Calculated properties

one N atom on free-standing monolayer h-BN with a single B vacancy whose 3 rim atoms are replaced by O, at the transition state for passing through
functional: r2SCAN+rVV10
remark: the highest hop lies on one face, not in the crossing; the top is a crossing of two spin states, not a saddle; changing places with one of the sheet's atoms may be far easier
net spin magnetisation: 1 μ_B
magnitude of the largest atomic moment opposing the main one, in its PAW sphere: 0.18 μ_B
largest local magnetic moment (magnitude, within the PAW sphere): 0.91 μ_B

O_i near the a-Al2O3/a-InGaZn4O7 interface, 0.7 Å into the amorphous Al2O3 from interface 1, bonded to 1 Al + 3 Zn at charge +1, bonded to 1 Al + 1 Ga + 1 Zn at charge -2
functional: HSE06
remark: one site in one model; the defect moves or rebonds away from this site; its depth differs with its charge
net magnetic moment (spin only) in charge state +1: 1 μ_B
shortest bond distance from the O atom, to a neighbouring Al, charge state +1: 1.803 Å
IAO partial charge on O (charge state +1): -1.17 e
Hirshfeld spin on the main spin-bearing atom, O, q = +1: 0.52 μ_B

O vacancy decorated with 2 H atoms in the interfacial region of HfO2 on Ge(001), 0.4 Å into the amorphous HfO2 from interface 1, the upper (001) face of Ge against HfO2
functional: HSE06
remark: one site in one model
net magnetic moment (spin only) in charge state +4: 0.00 μ_B

Ga on Si's site near the interface of SiO2 on the polar faces of Al0.25Ga0.75N, 5.8 Å into the amorphous SiO2 from interface 2, the N face, (000-1), of Al0.25Ga0.75N against SiO2, at a site bonded to 4 O
functional: HSE06
remark: one site in one model
net magnetic moment (spin only) in charge state -1: 0.00 μ_B
shortest bond distance from the Ga atom, to a neighbouring O, charge state -1: 1.805 Å
IAO partial charge on Ga (charge state -1): 1.23 e

La_Si defect near the polar-face SiO2/4H-SiC interface, 3.0 Å into the amorphous SiO2 from interface 2, the C face, (000-1), of 4H-SiC against SiO2, at a site bonded to 1 C + 3 O
functional: HSE06
remark: one site in one model
net magnetic moment (spin only) in charge state -1: 0.00 μ_B
shortest bond distance from the La atom, to a neighbouring O, charge state -1: 2.115 Å
IAO partial charge on La (charge state -1): 1.20 e

near-interface V_Ga at Al2SiO5/GaN(0001), 3.5 Å into the GaN from interface 1, the Ga face, (0001), of GaN against Al2SiO5, at a site bonded to 4 N
functional: HSE06
remark: one site in one model; the defect moves or rebonds away from this site
net magnetic moment (spin only) in charge state +3: 0.00 μ_B
shortest N···N separation across the vacancy, charge state +3: 1.52 Å

one H2O molecule on free-standing graphene with a 16-atom hole (four rings, fused as in pyrene) whose 10 rim atoms each carry one F, in its physisorption well
functional: RPBE-D3(0) on r2SCAN+rVV10 geometries
remark: the spin state depends on the k-mesh
net spin magnetisation: 0.01 μ_B

O vacancy with added 2 F near the interface of SiO2 on Si(001) (model 2), 5.2 Å into the amorphous SiO2 from interface 1
functional: HSE06
remark: one site in one model
net magnetic moment (spin only) in charge state 0: 0.00 μ_B

O_i near the a-Al2O3/a-InGa3Zn2O8 interface, 2.2 Å into the amorphous InGa3Zn2O8 from interface 1, bonded to 1 Al + 1 In + 1 Zn at charge +2, bonded to 2 Al + 1 Ga + 1 Zn at charge -2
functional: HSE06
remark: one site in one model; the defect moves or rebonds away from this site
net magnetic moment (spin only) in charge state +2: 2 μ_B
shortest bond distance from the O atom, to a neighbouring Al, charge state +2: 1.765 Å
IAO partial charge on O (charge state +2): -1.02 e
Hirshfeld spin on the main spin-bearing atom, O, q = +2: 0.99 μ_B

O-site N near the a-HfO2/a-InGaZn4O7 interface, 1.7 Å into the amorphous HfO2 from interface 2, at a site bonded to 3 Hf
functional: HSE06
remark: one site in one model
net magnetic moment (spin only) in charge state +4: 1 μ_B
shortest bond distance from the N atom, to a neighbouring O, charge state +4: 1.323 Å
IAO partial charge on N (charge state +4): 0.03 e
Hirshfeld spin on the main spin-bearing atom, N, q = +4: 0.56 μ_B

oxygen vacancy (V_O) in the vicinity of the SiO2/Ge(001) interface, 0.4 Å into the Ge from interface 2, at a site bonded to 2 Ge
functional: HSE06
remark: one site in one model
net magnetic moment (spin only) in charge state -2: 0.00 μ_B
shortest Ge···Ge separation across the vacancy, charge state -2: 4.16 Å

Si2Ga-coordinated Se replacing an N dangling-bond atom near the Si3N4/Al0.25Ga0.75N interface on the polar faces of Al0.25Ga0.75N, 1.4 Å into the amorphous Si3N4 from interface 1, the metal face, (0001), of Al0.25Ga0.75N against Si3N4
functional: HSE06
remark: one site in one model
net magnetic moment (spin only) in charge state +1: 1 μ_B
shortest bond distance from the Se atom, to a neighbouring Si, charge state +1: 2.264 Å
IAO partial charge on Se (charge state +1): -0.08 e
Hirshfeld spin on the main spin-bearing atom, N, q = +1: 0.62 μ_B

oxygen-vacancy–hydrogen complex near the interface of m-HfO2(001) grown on a-SiO2, 2.5 Å into the monoclinic HfO2 from interface 1
functional: HSE06
remark: one site in one model
net magnetic moment (spin only) in charge state 0: 1 μ_B
shortest bond distance from the H atom, to a neighbouring Hf, charge state 0: 1.986 Å
IAO partial charge on H (charge state 0): -0.29 e
Hirshfeld spin on the main spin-bearing atom, Hf, q = 0: 0.32 μ_B

interstitial C near the interface of SiO2 on Si3N4, 1.3 Å into the amorphous SiO2 from interface 2, bonded to 1 N + 1 O + 1 Si at charge +2, bonded to 1 O + 2 Si at charge -2
functional: HSE06
remark: one site in one model
net magnetic moment (spin only) in charge state -2: 0.00 μ_B
shortest bond distance from the C atom, to a neighbouring O, charge state -2: 1.442 Å
IAO partial charge on C (charge state -2): -0.84 e

a Si vacancy near the interface of Al2O3 on Si(001), 4.6 Å into the Si from interface 2, the lower (001) face of Si against Al2O3, at a site bonded to 4 Si
functional: HSE06
remark: one site in one model
net magnetic moment (spin only) in charge state +1: 1 μ_B
shortest Si···Si separation across the vacancy, charge state +1: 2.77 Å
Hirshfeld spin on the main spin-bearing atom, Si, q = +1: 0.44 μ_B

interstitial O near the interface of amorphous ZrO2 on amorphous Al2O3, 5.3 Å into the amorphous ZrO2 from interface 1, bonded to 1 O + 2 Zr at charge +2, bonded to 3 Zr at charge -2
functional: HSE06
remark: one site in one model
net magnetic moment (spin only) in charge state +1: 1 μ_B
O–O bond length, the shortest bond of the O atom, in charge state +1: 1.289 Å
IAO partial charge on O (charge state +1): -0.21 e
Hirshfeld spin on the main spin-bearing atom, O, q = +1: 0.47 μ_B